PBEsol predicts that NbVFe6 [P-6m2] has a theoretical density of 8.837 g/cm^3, an average nearest-neighbor distance of 2.453 angstrom, an a-axis length of 5.045 angstrom, a lattice parameter c of 4.082 angstrom and a mean distance d_avg of the 12 nearest atoms from the Fe site of 2.510 angstrom.